Calculated properties

4-atom Cu cluster on the Cu(100) surface (best structure from the search, no reaction with the substrate) was studied in PBEsol (remark: the same calculation in r2SCAN+rVV10 missed its lab check; a larger cell may hold a lower, longer shape), where its binding energy per atom against isolated adatoms (positive if bound) equals 0.34 eV, its energy to detach one atom as an isolated adatom equals 0.55 eV, its energy per atom relative to the bulk metal equals 0.37 eV, its binding energy per atom against free atoms (positive if bound) equals 3.70 eV and its energy to split into adsorbed clusters of 2 and 2 atoms equals 0.61 eV.
The reaction O-H* + SiMe3Cl + NMe3 → O-SiMe3* + NMe3·HCl (first ligand exchange) on α-cristobalite SiO2(101) with 4.9 single silanols per nm² (1.63 nm² cell) was studied in rev-vdW-DF2//r2SCAN+rVV10 (remark: not checked against measurements), where its co-adsorption energy of both molecules before reaction (negative if bound) equals -1.39 eV, its reaction energy (from the separated reactants to the separated products) equals -0.93 eV, its reaction energy (from the separated reactants to the separated products, at the best site found) equals -0.99 eV, its reaction energy (from the separated reactants to the adsorbed products, before desorption) equals -1.34 eV and its desorption energy of the gaseous product equals 0.41 eV.